Simulation summary

## Cu3BaO4 (Cmmm, No. 65), uniaxial strain ∥ [001]: +4.5%
CHGNet 0.3.0 (machine-learned potential) results
remark: without LO-TO splitting
top zone-centre optical mode: 503 1/cm

## Zn4BeS3Se2 (R3m, No. 160)
DSH results
calculated minimum direct band gap: 3.345 eV

## C2Br4S2 (P2_1/c, No. 14)
rVV10 results
remark: without LO-TO splitting
top zone-centre optical mode: 767 1/cm

## ZnCd3Se3Te (Cm, No. 8)
r2SCAN meta-GGA results
m_h* (harmonic average over directions): 0.276 mₑ

## NbLu2LiO6 (R3, No. 146)
DFT (PBEsol) results
crystal density: 7.282 g/cm^3
nearest-neighbor distance averaged over all atoms: 2.006 Å
cell parameter a: 5.426 Å
lattice parameter c: 14.64 Å
mean distance between the lutetium site and the 3 closest atoms: 2.176 Å

## LaPd4Zn (Cmmm)
LDA (VWN) results
calculated electronic band gap: 0.00 eV

## PtCo3Si8 (Pm-3m, No. 221)
PET-OMAD-S (machine-learned potential) results
Hill-averaged shear modulus G_H: 60.55 GPa
Young's modulus (Voigt–Reuss–Hill average): 161.2 GPa
highest zone-center phonon frequency of the computed cell: 412.6 1/cm
ΔH_mix relative to CoSi2 (Fm-3m) and PtSi2 (Fm-3m): -9.350 meV per atom
isotropic Poisson ratio (VRH): 0.331
polycrystalline longitudinal sound velocity: 6.204 km/s

## LaTlSTe (R3m, No. 160)
HSE06 hybrid DFT results
calculated minimum direct band gap: 2.840 eV

## LuCaNaH6 (P-6, No. 174), pressure: 5 GPa
r²SCAN+rVV10 results
calculated electronic band gap: 3.59 eV

## Nb5VN6 (R32, No. 155)
r2SCAN meta-GGA results
crystal density: 7.897 g/cm^3
nearest-neighbor distance averaged over all atoms: 2.187 Å
cell parameter a: 5.062 Å
lattice parameter c: 17.04 Å
mean distance between the vanadium site and the 6 closest atoms: 2.176 Å

## YCN2F (Cmcm, No. 63)
DFT-LDA results
formation energy from the elements: -1.92 eV atom⁻¹

## InPt2Zn (Pmm2, No. 25), (010) biaxial strain, ε = +0.5%
DFT (PBEsol) results
remark: without LO-TO splitting
top zone-centre optical mode: 197 1/cm